[r²SCAN] a-InGaZnO4 (low density, 5.24 g/cc), O atom (bonded to 1 In, 1 Ga and 1 Zn; 3.89 Å from the defect) at interstitial H (charge +1; as a hydroxyl; nearest metals Zn at 2.5 Å, Zn at 2.6 Å, Zn at 2.6 Å, In at 2.7 Å and In at 3.2 Å) (remark: such values missed their lab check; a learned potential made the glass; includes a lasting rearrangement of the glass): ¹⁷O quadrupole coupling constant (C_Q) = 5.59 MHz, EFG asymmetry parameter η = 0.41